{"compound": "hydrogenated amorphous silicon carbide (SiC:H) with 42% H (modelled as Si40C44H60)", "system": "reaction Si-C + H2O → Si-OH + H-C of one molecule with one Si-C bond, at one 1.91 Å bond picked for a low product, with the attacked Si bonded to 1 H and 3 C, and the leaving C to 1 H and 3 Si at angles of 101°, 103° and 131° to the bond", "method": "PBE0-D3(BJ) on r2SCAN+rVV10 geometries", "remark": "not checked against measurements; the glass is a bond-switching model", "energy of the molecule beside the bond before it reacts (relative to the free gas and the empty glass) [eV]": -0.15}
{"compound": "SiO2 glass of ordinary density modelled by the bond-switching method", "system": "reaction Si-O + HF → Si-F + H-O of one molecule with one Si-O bond, breaking one 1.64 Å bond, chosen for its low saddle-point energy, between an attacked Si with 4 O ligands and a leaving O linking 2 Si at an angle of 129°", "method": "PBE0-D3(BJ) on r2SCAN+rVV10 geometries", "remark": "not checked against measurements; the glass is a bond-switching model", "energy of the molecule beside the bond before it reacts (relative to the free gas and the empty glass) [eV]": -0.49}
{"compound": "borophosphosilicate glass (BPSG) with 3 B and 2 P atoms per 14 Si atoms (Si28B6P4O75 cell)", "system": "reaction B-O + H2 → B-H + H-O of one molecule with one B-O bond, single site picked for low TS energy, d(B–O) = 1.35 Å, attacked B coordination 3 O, leaving O coordination 1 B + 1 Si, ∠B–O–Si = 134°", "method": "rev-vdW-DF2 on r2SCAN+rVV10 geometries", "remark": "not checked against measurements; the glass is a bond-switching model", "energy of the molecule beside the bond before it reacts (relative to the free gas and the empty glass) [eV]": 0.20}
{"compound": "non-crystalline Si2N2O", "system": "reaction Si-O + NH3 → Si-NH2 + H-O of one molecule with one Si-O bond, cleavage of one 1.67 Å bond chosen for a low-lying product, between an attacked Si bonded to 2 O and 2 N and a leaving O bridging 2 Si at an angle of 89°", "method": "r2SCAN on r2SCAN+rVV10 geometries", "remark": "not checked against measurements; a learned potential made the glass", "energy of the molecule beside the bond before it reacts (relative to the free gas and the empty glass) [eV]": 0.83}
{"compound": "amorphous Si4O5N2", "system": "reaction Si-O + NH3 → Si-NH2 + H-O of one molecule with one Si-O bond, at one 1.61 Å bond picked as typical, with the attacked Si bonded to 3 O and 1 N, and the leaving O to 2 Si at an angle of 149° to the bond", "method": "PBE0-D3(BJ) on r2SCAN+rVV10 geometries", "remark": "not checked against measurements; a learned potential made the glass", "energy of the molecule beside the bond before it reacts (relative to the free gas and the empty glass) [eV]": 0.26}
{"compound": "amorphous SiO2 (OH/Si = 1/6, modeled as Si36O75H6)", "system": "reaction Si-O + H2 → Si-H + H-O of one molecule with one Si-O bond, attack at the Si of one SiO4 unit, 1.61 Å bond taken as typical, leaving O shared by 2 Si with a bridging angle of 157°", "method": "r2SCAN+rVV10", "remark": "not checked against measurements; the glass is a bond-switching model", "energy of the molecule beside the bond before it reacts (relative to the free gas and the empty glass) [eV]": 0.40}
{"compound": "organosilicate glass (SiCOH) with CH3/Si = 1 (Si22C22O33H66 model)", "system": "reaction Si-CH3 + H2O → Si-OH + CH4 of one molecule with one Si-CH3 bond, single typical site: bond length 1.84 Å, Si under attack with 3 O and 1 C neighbors, departing C with 3 H and 1 Si neighbors and angles to the bond of 109°, 111° and 113°", "method": "rev-vdW-DF2 on r2SCAN+rVV10 geometries", "remark": "not checked against measurements; the glass is a bond-switching model", "energy of the molecule beside the bond before it reacts (relative to the free gas and the empty glass) [eV]": 0.02}
{"compound": "porous OSG (SiCOH) with CH3/Si = 2/3 (Si27C18O45H54 cell)", "system": "reaction Si-CH3 + H2O → Si-OH + CH4 of one molecule with one Si-CH3 bond, single typical site: bond length 1.84 Å, Si under attack with 3 O and 1 C neighbors, departing C with 3 H and 1 Si neighbors and angles to the bond of 111°, 111° and 112°", "method": "r2SCAN on r2SCAN+rVV10 geometries", "remark": "not checked against measurements; the glass is a bond-switching model", "energy of the molecule beside the bond before it reacts (relative to the free gas and the empty glass) [eV]": -0.08}
{"compound": "hydrogenated amorphous silicon carbonitride (a-SiCN:H, 21 at.% H, Si46N32C26H28 cell)", "system": "reaction Si-N + H2O → Si-OH + H-N of one molecule with one Si-N bond, one typical 1.81 Å Si–N bond, bonded neighbours: 3 N and 1 C for the target Si, 3 Si for the outgoing N, whose back-bonds lie at 113° and 121° to the bond", "method": "r2SCAN+rVV10", "remark": "not checked against measurements; the glass is a bond-switching model; other bonds change too; this glass's gap and easiest reactions may be those of defects", "energy of the molecule beside the bond before it reacts (relative to the free gas and the empty glass) [eV]": -0.38}
{"compound": "hydrogenated amorphous silicon carbonitride (SiCN:H) with 39% H (modelled as Si36N22C28H54)", "system": "reaction Si-C + H2O → Si-OH + H-C of one molecule with one Si-C bond, at one 1.85 Å bond picked as typical, with the attacked Si bonded to 1 H, 1 N and 2 C, and the leaving C to 1 H and 3 Si at angles of 106°, 110° and 116° to the bond", "method": "r2SCAN+rVV10", "remark": "not checked against measurements; the glass is a bond-switching model", "energy of the molecule beside the bond before it reacts (relative to the free gas and the empty glass) [eV]": -0.67}
{"compound": "amorphous silicon nitride with 20 at.% incorporated H (SiN:H, simulated as Si44N62H26)", "system": "reaction Si-N + NH3 → Si-NH2 + H-N of one molecule with one Si-N bond, single typical site: bond length 1.71 Å, Si under attack with 4 N neighbors, departing N with 3 Si neighbors and angles to the bond of 111° and 131°", "method": "r2SCAN on r2SCAN+rVV10 geometries", "remark": "not checked against measurements; the glass is a bond-switching model", "energy of the molecule beside the bond before it reacts (relative to the free gas and the empty glass) [eV]": 1.29}
{"compound": "non-crystalline SiBCN with 8 atom % H (represented by Si28B24N54C8H10)", "system": "reaction B-C + HF → B-F + H-C of one molecule with one B-C bond, one site chosen for a low TS energy: bond length 1.55 Å, B under attack bound to 2 N and 1 C, departing C bound to 3 B and 1 Si at 93°, 99° and 105° from the bond", "method": "rev-vdW-DF2 on r2SCAN+rVV10 geometries", "remark": "not checked against measurements; the glass is a bond-switching model; this glass's gap and easiest reactions may be those of defects", "energy of the molecule beside the bond before it reacts (relative to the free gas and the empty glass) [eV]": -0.81}